DFT results

At the HSE06 level, the complex formed by a Ti substitutional on Ga and a Li substitutional on Ga in β-gallia (charge +2, spin 3/2, on the Ga site with 4 O at a mean 1.84 Å and the Ga site with 6 O at a mean 2.00 Å, about Cs symmetry, nucleus: Ga with 4 O at 1.82 to 1.89 Å, 3.54 Å from the atom with the most spin, mean of 2 alike) (remark: the ground state is unsure; the isotropic part lacks core polarization) shows a principal ⁶⁹Ga hyperfine value (smallest in size) of -25.1 MHz, a principal ⁶⁹Ga hyperfine value (middle in size) of -26.1 MHz and a principal ⁶⁹Ga hyperfine value (largest in size) of -26.5 MHz.